At the TPSS level, RbTl2TaO4 (space group Cm, monoclinic) (remark: doubtful: it includes the strain energy of another functional's geometry) shows a formation energy per atom of -1.8 eV atom⁻¹. At the r²SCAN level, SrMg2Ti2O7 (space group Imm2, orthorhombic) (under 12 GPa) shows a longest Mg–neighbour distance in the first coordination sphere of 2.143 Å and a ΔV/V0 of -6.935 %. At the HSE level, ordered ScAl0.75Ga0.25O3 (space group P-1, triclinic) shows a computed bandgap energy of 6.7 eV. According to HSE, TaRuFeZn (space group Imm2, orthorhombic) (remark: doubtful: it relaxed to a cell whose proportions differ from the given one's by over 8%) has a net magnetic moment μ of 0.3 μB per atom. At the PET-OMAD-S (machine-learned potential) level, BC8 Si shows a shear modulus (VRH average) of 38.79 GPa, an E_VRH of 101.0 GPa, an elastic stiffness coefficient c11 of 149.2 GPa, an elastic stiffness coefficient c12 of 52.65 GPa, an elastic stiffness coefficient c44 of 33.49 GPa and a ν_VRH of 0.302. When Si (Fd-3m) is measured, the shear modulus is 68.1 GPa (treated as isotropic solid) and the Young's modulus is 169 GPa (along cantilever length). When Si (diamond, Fd-3m) is measured, the Poisson's ratio is 0.22 (single crystal). At the optB88-vdW level, ordered BaSe0.75Te0.25 (space group Pmmm, orthorhombic) (remark: doubtful) shows an electron band mass of 0.40 m0. At the LDA level, BaO (space group P63mc) shows a softest optical mode frequency at q = 0 (negative if unstable) of 42.28 cm^-1. At the PET-OMat-S (machine-learned potential) level, VNi5 (space group Cmmm) shows a compression modulus of 201 GPa. At the WC level, wurtzite InP ((11-20)-plane biaxial strain: -1.6%) shows an energy relative to the unstrained structure of 5.153 meV/atom and an average in-plane stress (tensile positive) of -2.018 GPa. At the r²SCAN+SOC level, Ga5N2As3 (space group R3m, rhombohedral) shows a DOS near EF (about ±0.2 eV) of 0.084 states/eV per atom. At the GGA-PBEsol level, La4CuIn (space group P4/mmm, tetragonal) (remark: doubtful) shows a DOS near EF (about ±0.2 eV) of 1.340 states/eV per atom. According to GGA-PBEsol, CuGaSiO4 (space group Imma, orthorhombic) has a shear modulus (VRH average) of 42.96 GPa, an E_VRH of 118.3 GPa, a ν_VRH of 0.377, a polycrystalline P-wave velocity of 6.298 km s⁻¹, a transverse acoustic velocity vT in polycrystalline form of 2.797 km s⁻¹ and a Debye temperature from elastic constants of 440.1 K. At the PET-OMat-S (machine-learned potential) level, LiYTe2 (space group P-3m1, trigonal) shows a softest optical mode frequency at q = 0 (negative if unstable) of 87.18 cm^-1, an average κL at 300 K of 1.547 W/m·K, a κph(300 K) perpendicular to the c axis of 1.901 W/m·K, a lattice contribution to the c-axis thermal conductivity at 300 K of 0.839 W/m·K and a Tr(κL)/3 at 300 K with zero isotopic mass variance of 1.556 W/m·K. At the MACE-MPA-0 (machine-learned potential) level, Sr2GaO3H (space group I4mm, tetragonal) shows a formation energy per atom of -2.1 eV atom⁻¹. At the AM05 level, ZrPd (space group P4/nmm, tetragonal) (in the unit cell of TaPd) shows a DOS near EF (about ±0.2 eV) of 0.787 states/eV per atom. At the SOGGA level, CaLaAuIn (space group F-43m) shows an elastic stiffness coefficient c44 of 30.91 GPa, a ν_VRH of 0.343, a polycrystalline P-wave velocity of 3.306 km s⁻¹, a transverse acoustic velocity vT in polycrystalline form of 1.615 km s⁻¹ and a Debye temperature from elastic constants of 181.9 K. According to HSE, SrMgAgSn2 (space group I-4m2) (+3% uniaxial strain along [001], other dimensions held) (remark: without LO-TO splitting) has a highest-frequency Γ mode without LO–TO splitting of 220 cm^-1. At the GGA-PBEsol level, ordered GeS0.2Te0.8 (space group R-3m, rhombohedral) shows a formation energy per atom of -0.1 eV atom⁻¹. According to r²SCAN, HfTaNb (space group Imma) has a DOS near EF (about ±0.2 eV) of 1.779 states/eV per atom, a directionally averaged bare plasma frequency of 4.114 eV and a direction-averaged resistivity scaling figure of merit (ρ0λ) of 8.349 10⁻¹⁶ Ω m². At the HSE level, ordered Cd0.25Zn0.75Se0.5Te0.5 (space group Pm, monoclinic) ((010)-plane biaxial strain: -3.6%) shows a computed smallest direct gap of 1.482 eV, an energy relative to the unstrained structure of 21.58 meV/atom and an average in-plane stress (tensile positive) of -3.520 GPa. At the optB88-vdW level, ordered CaTe0.25Se0.75 (space group R-3m, rhombohedral) shows a hole effective mass (harmonic mean over directions) of 0.431 m0. At the GGA-PBEsol level, CoIrGe2Si2 (space group R-3m, rhombohedral) (remark: without LO-TO splitting) shows a highest-frequency Γ mode without LO–TO splitting of 324 cm^-1. According to BEEF-vdW, SnHfTa2S8 (space group P2/m, monoclinic) (remark: doubtful: it includes the strain energy of another functional's geometry) has a formation energy per atom of -1.0 eV atom⁻¹. According to N12, TlInSe2O6F2 (space group Pm, monoclinic) has a hole effective mass (harmonic mean over directions) of 1.542 m0.